Q: What does PBEsol ΔSCF on r2SCAN+rVV10 geometries give for an F atom (bonded to Mo; one of 6 alike) of intact adsorbed MoF6 on amorphous SiO2 slab with 2.1 –OSiMe3/nm² and 2.1 OH/nm² on its surface (areal coverage of 0.69 per square nanometer) (remark: not checked against measurements; one small patch, and a learned potential made the glass; the surface is metastable, as it has a lower form; at best metastable, as a reacted form is lower; less sure, as electrons probably drifted into a level that the hole pulls down)?
A: The core-level F 1s binding-energy shift (relative to F bonded to Mo in gaseous MoF6) is -2.30 eV.